First-principles data

Formula, Case, Method, Remark, Core-level Cd 3d binding-energy shift (relative to Cd on Ga's site at charge -1) [eV]
hexagonal GaN, "Cd_{Ga}-S_{N}, charge 0, atom: Cd with 3 N at 2.14 to 2.15 Å and 1 S at 2.42 Å, part of the defect", HSE06 ΔSCF on r2SCAN geometries, "such values missed their lab check, which had only other elements", 0.76